{"formula": "CoCuAl2", "sg": "No. 139", "xc": "HSE06", "theoretical bandgap energy [eV]": 0.00}
{"formula": "NbRuCu", "sg": "No. 107", "xc": "PBEsol", "bulk modulus B [GPa]": 220}
{"formula": "TiAuAl", "sg": "No. 194", "case": "under biaxial strain of -1.5% in the (10-10) plane", "xc": "LDA", "density of states within about 0.2 eV of the Fermi energy [states/eV per atom]": 0.905}
{"formula": "NaLi3PtO4", "sg": "No. 1", "xc": "MACE-MPA-0 (machine-learned potential)", "Hill shear modulus [GPa]": 23.76, "E_VRH [GPa]": 59.26, "ω_max(Γ) of the simulation cell [1/cm]": 622.8, "E_rel (reference: Cm ordering, 58% unlike pairs) [meV/atom]": 96.57, "Voigt-Reuss-Hill Poisson ratio ν_VRH": 0.247, "longitudinal wave speed cL in a polycrystal [km s⁻¹]": 3.885}
{"formula": "MgMnRh2", "sg": "No. 225", "case": "at the lattice parameters of MgTaRh2", "xc": "PBEsol", "elastic stiffness c12 [GPa]": 82.66, "elastic stiffness c44 [GPa]": 74.84, "highest spin moment of any atom [μ_B]": 3.531, "Voigt-Reuss-Hill Poisson ratio ν_VRH": 0.286, "longitudinal wave speed cL in a polycrystal [km s⁻¹]": 4.640, "aggregate shear-wave velocity VS [km s⁻¹]": 2.541}
{"formula": "Ga3PAsSb", "sg": "No. 156", "case": "at the lattice parameters of Al3PAsSb", "xc": "B3LYP", "remark": "doubtful: the run may have ended in a false, metastable or unconverged electronic or spin state", "theoretical minimum direct energy gap [eV]": 0.329}
{"formula": "LaGa3", "sg": "I4/mmm", "case": "on the lattice of YGa3", "xc": "HSE06", "density of states within about 0.4 eV of the Fermi energy [states/eV per atom]": 0.473}
{"formula": "Ba3SrTi4O10", "sg": "No. 139", "xc": "r²SCAN", "remark": "without LO-TO splitting", "top zone-centre optical mode [1/cm]": 649}